Simulation summary

crystal & space group & system & method & result \\
\hline
Ba$_3$ZnO$_4$ & I$\bar{4}$3d, No. 220 & - & r²SCAN & calculated density 5.67 g/cm^3; energy above the convex hull of competing phases 122 meV per atom; E$_{coh}$ 4.78 eV atom⁻¹ \\
HgMoO$_4$ (mercury(II) molybdate) & P$\bar{1}$, No. 2 & (101) surface plane & r2SCAN+U & NH$_3$ adsorption energy (ΔE$_{ads}$) at a cationic metal or metalloid center -0.79 eV \\
Cs$_2$AgYBr$_4$Cl$_2$ & I4/mmm, No. 139 & - & r2SCAN+rVV10 & net magnetization 0.00 μ_B/atom \\
Ti$_5$Si$_4$ & P4$_1$2$_1$2, No. 92 & (100) surface plane & r²SCAN & electron work function 4.21 eV \\